DFT results

HSE06 ΔSCF on r²SCAN+rVV10 geometries predicts that a C atom (in C4H10GaO3; bonded to 2 H, C and Ga) of the adsorbed product of the step O-GaEt2* + O3 → O-GaEt(OOOEt)* (earlier: GaEt3 binds at O-H and loses Et as C2H6) on α-cristobalite SiO2(101) with 4.9 single silanols per nm² (coverage 0.61 per nm²) (remark: not checked against measurements; the product may have lower forms) has a ΔBE(C 1s) relative to C bonded to 2 H, C and Ga in gaseous GaEt3 of 0.35 eV.

HSE06 ΔSCF on r²SCAN+rVV10 geometries gives a C atom (bonded to H and 2 C) of intact adsorbed acetylacetone (enol) on bare amorphous Al2O3 substrate (coverage 0.90 × 10¹⁴ cm⁻²) (remark: not checked against measurements; one small patch, and a learned potential made the glass; at best metastable, as a reacted form is lower) a ΔBE(C 1s) vs. C bonded to H and 2 C in Hacac(g) of -0.36 eV.

HSE06 ΔSCF on r²SCAN+rVV10 geometries gives a C atom (in C2H7N, which has no bond to the surface; bonded to 3 H and N; one of 2 alike) of reacted Hf(NMe2)4 (split into C6H18HfN3 (on Hf and O) and C2H7N (with H from the slab, with no bond to the surface)) on hydroxylated m-HfO2(-111) with terminal and bridging OH coverages of 2.3 and 2.3 nm⁻² (coverage 0.76 × 10¹⁴ cm⁻²) (remark: not checked against measurements; other products may be lower) a core-level C 1s binding-energy shift relative to C bonded to 3 H and N in gaseous Hf(NMe2)4, a mean over 8 such atoms of -0.14 eV.